Computed values

Co3(BO3)2 (P21212)
functional: r2SCAN+U
CBM effective mass: 14.00 m_e

GeH$_{2}$O$_{4}$Sr (I$\bar{4}$2d, tetragonal)
functional: r2SCAN
crystal density: 4.16 g/cc

Ag$_{4}$InZn (P4/mmm, tetragonal)
functional: r2SCAN
formation energy from the elements: -0.01 eV atom⁻¹

OSrY (C2/m, monoclinic)
functional: r2SCAN+rVV10
formation energy from the elements: -2.10 eV atom⁻¹